BEEF-vdW on rescaled rev-vdW-DF2 geometries run on Ge in place of one Ir atom 2.2 Å below the Ir(111) surface (remark: the same calculation in rev-vdW-DF2 missed its lab check on pure metals) finished: energy to replace one iridium atom with germanium using the elemental solids as reservoirs = 0.23 eV, segregation energy E_seg with respect to the same type of site at a depth of 4.4 Å (negative if this site is favoured) = -0.34 eV
LAK ΔSCF on r2SCAN geometries run on In-Ga-Zn oxide (amorphous, 1:3:6 metal atomic ratio), nearest metal to an H on metal at an O vacancy holding one H (charge -1; with two electrons trapped on metals) (remark: not checked against measurements; a learned potential made the glass; some sites may ionize in a larger cell; some sites include a lasting rearrangement of the glass; most sites are probably less stable than at charge +1) finished: 1σ scatter in ΔEB(Zn 2p) over 4 sites where the atom is Zn = 0.16 eV
LAK on r2SCAN geometries run on amorphous-phase Ga2O3, Ga atom (bonded to 5 O; 3.37 Å from the defect) at an O vacancy holding two H (charge 0; as two H on metals; the missing O was bonded to 3 Ga; nearest metals Ga at 1.7 Å, Ga at 1.9 Å, Ga at 2.1 Å, Ga at 2.9 Å and Ga at 3.2 Å) (remark: such values missed their lab check; a learned potential made the glass) finished: nuclear quadrupole coupling constant C_Q of ⁷¹Ga = 23.8 MHz
r2SCAN run on amorphous-phase InGaZnO4, O atom (bonded to 2 In, 1 Ga and 1 Zn; 3.21 Å from the defect) at an O vacancy (charge 0; the missing O was bonded to 1 In, 1 Ga and 1 Zn; nearest metals In at 1.8 Å, Zn at 1.9 Å, Ga at 2.3 Å, In at 2.9 Å and In at 3.5 Å) (remark: not checked against measurements; a learned potential made the glass; with the core hole its sign may differ) finished: initial-state O 1s core-level binding energy shift relative to the O average in the defect-free film = 0.37 eV, O 1s binding energy shift in the initial-state approximation, relative to the same atom without the defect = -0.18 eV
r2SCAN+rVV10 run on amorphous SiO2 with a methylated surface, used as a model of SiOCH, having 2.8 Si-CH3 and 1.4 OH per square nanometer, reaction Ru(tmm)(CO)3 → Ru(tmm)(CO)2* + CO (Ru(tmm)(CO)3 = tricarbonyl(trimethylenemethane)ruthenium) at a full inhibitor layer of HCOOH (bound by HCOOH + OH* → CHO2* + H2O; 1.4 per nm²), less one molecule per cell,, 1.45 nm² cell (remark: not checked against measurements; an unconfirmed saddle; one patch of a glass that a learned potential made; the slab may have a lower form) finished: ETS − E(separated reactants) = 1.26 eV, activation energy from the adsorbed state = 1.80 eV, shift of the transition-state energy by the inhibitor, inhibited less uninhibited surface, each at its best site = 0.06 eV
DD-RSH-CAM run on tetragonal perovskite BaTiO3, C_O, on the 2c site with 2 Ti neighbours at a mean 1.99 Å (remark: the perfect host is probably unstable at 0 K) finished: closest carbon–oxygen distance, charge state +4 = 1.26 angstrom, off-center displacement of C (charge state +4) = 0.93 angstrom, closest carbon–titanium distance, charge state -2 = 1.88 angstrom, off-center displacement of C (charge state -2) = 0.03 angstrom
r2SCAN run on In-Ga-Zn oxide (amorphous, 4:2:3 metal atomic ratio), In atom (bonded to 6 O at 2.10 to 2.39 Å), defect-free, quenched sample 1 (remark: such values missed their lab check, which had only other elements; a learned potential made the glass) finished: quadrupole coupling constant C_Q of ¹¹⁵In = -224 MHz, EFG asymmetry parameter η = 0.54
r2SCAN+rVV10//rev-vdW-DF2 run on elementary step CH2C(CH)OH* + * → CH2C(CH)O* + H* on Rh(111) (remark: the same calculation in rev-vdW-DF2 missed its lab check; the slab's lower magnetic state isn't used) finished: forward activation barrier from the adsorbed reactant = 0.86 eV
PBE0-D3(BJ)/SMD//B3LYP-D4 with no outer waters and a literature proton hydration energy run on [Ga(NH3)3(H2O)3]³⁺(aq) ⇌ [Ga(NH3)3(OH)(H2O)2]²⁺(aq) + H⁺(aq) (remark: the same calculation in ωB97M-V/SMD missed its lab check; the method's mean absolute error on like measurements is 4.1 log units) finished: pKa (25 °C) = 0.6
rev-vdW-DF2 run on Mo(110) with adsorbed CCHCHC (remark: this method missed its lab check) finished: formation energy referenced to gas-phase CH4 and H2 = 2.98 eV
transition-state theory on HSE06-D3(BJ)//r2SCAN+rVV10 run on model native oxide of Cu: Cu2O(100), bridging OH coverage 5.6 per nm², reaction RuCp2 → Ru(C5H5)* + C5H5* (RuCp2 = bis(cyclopentadienyl)ruthenium), 1.43 nm² cell, gas at 10 Pa (remark: r2SCAN+rVV10 missed its lab check on sticking probabilities; its electronic state is in doubt; with estimated vibrations) finished: log10 of the rate constant from the adsorbed state in s⁻¹ at 250 °C = -15.5
ωB97X-D3(BJ) run on gaseous Y(SiH3)Cl2⁻, doublet, anion of: dichloro(silyl)yttrium finished: Y-Si internuclear distance = 2.918 angstrom, distance from central Y to ligand Cl = 2.501 angstrom, Cl-Y-Cl bond angle = 117 degrees, θ_min(Cl–Y–Si) = 110 degrees, largest ∠Cl–Y–Si = 111 degrees
transition-state theory on HSE06-D3(BJ)//r2SCAN+rVV10 run on amorphous Si3N4 surface with 4.3 NH2 nm⁻² and 4.3 NH nm⁻², bis(ethylcyclopentadienyl)ruthenium adsorbed, 1.16 nm² cell (remark: not checked against measurements; crowded by its periodic images; one patch of a glass that a learned potential made; the slab has a lower form) finished: Arrhenius activation energy for molecular desorption (250 °C) = 0.94 eV, decadic logarithm of the molecular desorption rate constant in s⁻¹ at 150 °C = 6.3, decadic logarithm of the molecular desorption rate constant in s⁻¹ at 250 °C = 8.5, decadic logarithm of the molecular desorption rate constant in s⁻¹ at 350 °C = 9.9, decadic logarithm of the molecular desorption rate constant in s⁻¹ at 450 °C = 11.0
PBEsol ΔSCF on r2SCAN+rVV10 geometries run on bare RuAl(110), Cl atom (bonded to Al and 2 Ru of the surface; one of 3 alike) of reacted Si2Cl6 (split into Cl3Si2 (on Ru) and 3 × Cl (on Al and Ru)), coverage 1.00 per nm² (remark: not checked against measurements; other products may be lower) finished: Cl 2p3/2 CLS vs. Si-bonded Cl in gas-phase Si2Cl6 (WF of the adsorbate-free surface added) = -2.52 eV
LDA run on a parallel bilayer of WSe2 midway between AbA BcB and AbA CaC stacking, sites lettered from the bottom, anions in capitals, in an applied vertical field D/ε0, positive upward, atoms held fixed (remark: not checked against measurements) finished: total energy minus that of AbA BcB stacking in an applied vertical field of 2 V/nm = 17.89 meV per unit cell
RPBE run on Σ35 (513)[11-2] symmetric tilt grain boundary in CsCl-type IrAl (remark: not checked against measurements) finished: ideal work of separation = 2.61 J m⁻²
r2SCAN+rVV10 run on a-Al2O3 with surface OH (rearranged structure) after OH → F exchange at 5.4 sites/nm², 1.11 nm² cell (remark: a rebuilt layer, which a real surface needn't reach; one patch of a glass that a learned potential made) finished: average Bader charge on added F atoms coordinated to 1 Al = -0.88 e, d(F-Al), mean for added F bonded to 1 Al = 1.684 angstrom
TASK on r2SCAN geometries run on P42/mnm phase of SnO2 in which niobium substitutes for 2.08% of the tin atoms (5.7×10²⁰ dopants per cm³), periodic array of neutral dopants, at the undoped r2SCAN lattice, no spin-orbit coupling (remark: the same calculation in HSE06 missed its lab check; dopant states pin the Fermi level, so the carrier count is an estimate) finished: Burstein–Moss shift ΔEBM (undoped host, rigid bands, same electron concentration) = 0.779 eV, optical effective mass of the undoped host in the rigid-band approximation at the same electron concentration = 0.337 m_0, unscreened plasmon energy of the undoped host at matched electron density in the rigid-band approximation (RBA) = 1.28 eV
r2SCAN run on amorphous-phase In2O3, In atom (bonded to 6 O at 2.13 to 2.29 Å) (the higher in coupling of 2 such), defect-free, quenched sample 4 (remark: such values missed their lab check, which had only other elements; a learned potential made the glass) finished: quadrupole coupling constant C_Q of ¹¹⁵In = 184 MHz, EFG asymmetry parameter η = 0.13
r2SCAN run on ordered Hf0.5Zr0.5O2 in Pc, C_O-C_O complex, polar orthorhombic phase, Hf and Zr in alternate (001) planes, charge -2, at a 4-fold site of O and a 3-fold site of O, C1 symmetry finished: length of the defect's C-C bond = 1.512 angstrom, total spin moment m_spin = 0 Bohr magnetons
r2SCAN run on Hf at the coincidence interface of Cu(111) with bcc Ta(110), one solute atom per 0.78 nm², matched at 14:10 surface cells, rotated by 10.2°, Ta strained by 3.1% and -2.7% (remark: this method missed its lab check; an idealized interface, with no sites tried inside the Ta; the conductor would break within itself first) finished: Δ(2γ_int) per solute atom in the Rice-Wang model, solute on the Cu fracture surface (negative = embrittling) = 0.20 eV, areal change in interface separation energy caused by the solute, solute left on the Cu surface = 0.04 J m⁻²
ωB97M-V//ωB97X-D3(BJ) run on gas-phase dissociative ionization e⁻ + Ni(CO)3(py) → Ni(CO)2(py)⁺ + CO + 2 e⁻, py: pyridine (remark: not checked against measurements; far from the other functionals; the double hybrid and the other functionals disagree) finished: thermochemical threshold at 0 K = 6.98 eV
r2SCAN ΔSCF run on monoclinic ZrO2, Sr_Zr, charge -2, atom: Zr with 7 O at 1.95 to 2.29 Å, 4.0 Å from the defect (remark: such values missed their lab check, which had only other elements) finished: change in zirconium 3d binding energy from its perfect-crystal value = -0.53 eV, initial-state term of ΔEB(Zr 3d) (defective minus perfect crystal) = -0.55 eV, final-state contribution to the Zr 3d core-level shift relative to the perfect crystal = 0.02 eV
r2SCAN on r2SCAN+rVV10 geometries run on Nb substituting for Ga at the 180° domain wall on (10-10) in wurtzite GaN, the zigzag inversion boundary IDB*, charge +2, one defect per 99 Å² of wall, wall moving held flat (remark: not checked against measurements; uncorrected for its images' field, which can attract the wall) finished: activation energy of the single wall step that crosses the defect, taken in the easier direction = 2.717 eV, domain-wall step barrier through the defect, harder direction = 2.914 eV, overall DW propagation barrier across the defect site (easier direction) = 3.618 eV, highest overall energy barrier for domain-wall motion past the defect in the harder direction = 3.680 eV
r2SCAN+rVV10 run on initially bare Cu(110), after adsorbing 1.4 I per nm², 0.72 nm² cell (remark: from a provisional projection) finished: ICOHP_avg,before of retained Cu–Cu back bonds for surface Cu that ends up bonded to 1 added I = -0.93 eV, ⟨ICOHP⟩ of intact Cu–Cu backbonds, after modification, surface Cu with 1 added I = -0.89 eV
HSE06 on r2SCAN geometries run on amorphous Ga-Zn oxide (Ga:Zn = 5:1), Ga atom (neighbours O at 1.81, 1.83 and 1.86 Å; nearest metal Ga at 2.76 Å; 1.86 Å from the defect) at an O vacancy (charge +1; the missing O was bonded to 3 Ga; nearest metals Ga at 1.5 Å, Ga at 1.9 Å, Ga at 2.2 Å, Ga at 3.2 Å and Ga at 3.6 Å) (remark: a learned potential made the glass; this form is never the stable one in HSE06) finished: integrated s spin density within the atom's PAW sphere = 0.051 electrons, α minus β p-electron population in the atom's PAW sphere = 0.081 electrons, d-projected spin population within the atomic PAW sphere = 0.018 electrons
r2SCAN+rVV10 run on 25 cat.% Zr-doped tetragonal HfO2 (P42/nmc), dopants filling adjacent cation planes in turn normal to the polar-phase c axis, stress-free, Hf24Zr8O64 cell (remark: this method missed its lab check) finished: energy relative to the polar orthorhombic Pca2_1 phase = 67.8 meV per formula unit
LDA run on anatase TiO2 supercell of 8 formula units with 1 Y and 1 V substituting for Ti, lowest arrangement found, stress-free, space group Cmm2, the ideal anatase cell's axes a ≤ b (remark: not checked against measurements; functionals give different space groups) finished: a-axis length = 3.668 angstrom, length of lattice vector b = 3.789 angstrom, c = 10.130 angstrom, volume per formula unit = 35.20 Å^3
transition-state theory with Eckart tunneling on PW6B95-D3(BJ)//ωB97X-D3(BJ) run on the gas-phase ligand exchange Co(CH2CHCH2)(CO)3 + SiH2Cl2 → CoCl(CO)3 + SiH2ClCH2CHCH2 (remark: not checked against measurements; needs a change of spin, so may be far slower) finished: log10 of the high-pressure rate constant k∞ (cm³ molecule⁻¹ s⁻¹) on the triplet potential energy surface at T = 100 °C = -28.3, log10 of the high-pressure rate constant k∞ (cm³ molecule⁻¹ s⁻¹) on the triplet potential energy surface at T = 200 °C = -25.1, log10 of the high-pressure rate constant k∞ (cm³ molecule⁻¹ s⁻¹) on the triplet potential energy surface at T = 300 °C = -23.0, log10 of the high-pressure rate constant k∞ (cm³ molecule⁻¹ s⁻¹) on the triplet potential energy surface at T = 400 °C = -21.5
rev-vdW-DF2//r2SCAN+rVV10 run on Ru (0001), bare, reaction MoO2Cl2 → MoOCl2* + O* at a full inhibitor layer of acetic acid (bound by AcOH → C2H3O2* + ½ H2; 7.6 per nm²), less one molecule per cell,, 1.57 nm² cell (remark: not checked against measurements) finished: adsorbed-product state energy with respect to the isolated reactants = 0.00 eV
ωB97M-V//ωB97X-D3(BJ) run on loss of Br⁻ from FeBr2(CO) on gas-phase electron attachment to leave neutral FeBr(CO) (remark: not checked against measurements) finished: thermochemical threshold at 0 K = -0.21 eV
ωB97M-V//ωB97X-D3(BJ) run on formation of the PBr⁺/Br⁻ ion pair in electron collisions with free PBr2 molecules (remark: not checked against measurements) finished: thermochemical threshold at 0 K = 8.29 eV